Computed values

CdCu2SiS4 (space group No. 121) was studied in r2SCAN meta-GGA, where its elastic shear modulus equals 31.2 GPa, its modulus of elasticity equals 83.0 GPa, its transverse contraction ratio equals 0.33, its volumetric mass density equals 4.31 g/cm3, its bulk modulus B equals 81.3 GPa and its elastic anisotropy (universal index) equals 0.80. Experimentally, CdCu2SiS4 (low-temperature, orthorhombic, Pmn21) has a density of 4.2621 g/cm³ (X-ray density).
SnCe3Cs3S8 (space group No. 166) was studied in r2SCAN+rVV10, where its calculated bandgap energy equals 0.00 eV.
Within r2SCAN meta-GGA, La3Ni3Al (space group Cmcm) is found to have a hyperbolic spectral bandwidth Δ(ħω) of 0.00 eV and an average imaginary part of the interband relative permittivity (800–2500 nm) of 50.
Within r2SCAN+U+rVV10, FeRb3Br5 (space group No. 72) is found to have a Rb 4p PDOS per atom integrated over occupied states of 6.0, a barycentre of the filled part of the Rb 4p band referenced to the valence band edge E_v of -9.72 eV, a Fe 3d PDOS per atom integrated over occupied states of 6.2, a barycentre of the filled part of the Fe 3d band referenced to the valence band edge E_v of -3.71 eV, a Br 4p PDOS per atom integrated over occupied states of 5.7 and a barycentre of the filled part of the Br 4p band referenced to the valence band edge E_v of -1.69 eV.